Computed values

Crystal	Symmetry	Case	Theory	Remark	Result
ZrO2	Pca21	interstitial Pd	HSE06	-	distance from the Pd atom to its nearest neighbour, O (charge +4) 1.94 Å; distance from the Pd atom to its nearest neighbour, O (charge +2) 1.95 Å; distance from the Pd atom to its nearest neighbour, O (charge +1) 2.04 Å; distance from the Pd atom to its nearest neighbour, O (charge 0) 2.15 Å
α-Ga2O3	R-3c	palladium-for-gallium substitution	DD-RSH-CAM	this charge state isn't settled	distance from the Pd atom to its nearest neighbour, O (charge 0) 2.00 Å; displacement of the Pd atom from the lattice site (charge 0) 0.10 Å; distance from the Pd atom to its nearest neighbour, O (charge -1) 2.12 Å; displacement of the Pd atom from the lattice site (charge -1) 0.01 Å